Sr₂Cu₂In in Immm by PET-OMat-S (machine-learned potential) -> formation energy -0.2 eV/atom
Nb₄Mo₃Ir in Pmmm by DFT-PBEsol -> formation energy -0.2 eV/atom
CuAg in Fd-3m by DFT (LDA) -> formation energy 0.2 eV/atom
AgAlB4 in Immm by r2SCAN+D3(BJ) (remark: doubtful: it includes the strain energy of another functional's geometry) -> formation energy 0.3 eV/atom
MgHg2Zn2Te5 in Imm2 by r2SCAN+D3(BJ) (remark: doubtful: it includes the strain energy of another functional's geometry) -> formation energy -0.5 eV/atom
SiWCN in P3m1 by DFT (LDA) (remark: doubtful: it includes the strain energy of another functional's geometry) -> formation energy -0.3 eV/atom
ordered LaGe₀.₅Si₀.₅ in Amm2 by DFT-PBEsol -> formation energy -0.8 eV/atom
SrAlSn₃ in I4mm by DFT-PBEsol -> formation energy -0.3 eV/atom
Ag2HgSnS3Se in Cm by r2SCAN+SOC -> formation energy -0.3 eV/atom
SrLaAg₂Ga₂ in P-3m1 by r2SCAN+SOC -> formation energy -0.4 eV/atom
LaLuS₂ in P4/mmm by SOGGA11 -> formation energy -2.1 eV/atom
LaAlTa₂O₈ in Cmmm by DFT-r2SCAN -> formation energy -3.2 eV/atom
Ta2ZnC in R-3m by vdW-DF (remark: doubtful: it includes the strain energy of another functional's geometry) -> formation energy -0.4 eV/atom
Cu₂Al₂SeTe₃ in C2 by PET-MAD-S 1.6 (machine-learned potential) -> formation energy -0.5 eV/atom
Ca₂Al₃SnGe₄ in Cm by PET-MAD-S 1.6 (machine-learned potential) -> formation energy -0.4 eV/atom
TiWC in Pmn21 by DFT-PBEsol -> formation energy -0.5 eV/atom